## palladium copper arsenide Pd4Cu5As in C2/m
r2SCAN results
first-neighbor distance r(Pd–As): 2.48 Å
d_NN(Cu–Cu): 2.52 Å
first-neighbor distance r(Pd–Cu): 2.55 Å

## Ba6Te5Se in C2/m
r2SCAN+rVV10 results
heat of formation: -2.15 eV per atom